1. ZnAuZr (space group #194): r2SCAN+SOC cell volume per atom 17.5 Å³ per atom